[r²SCAN with semicore states] amorphous InGaZnO4 of low density (5.24 g/cm³), O atom (bonded to 3 In and 1 Zn at 2.05 to 2.33 Å), defect-free, quenched sample 6 (remark: such values missed their lab check; a learned potential made the glass; the sign means little, as η is near 1): quadrupole coupling C_Q of ¹⁷O = 2.49 MHz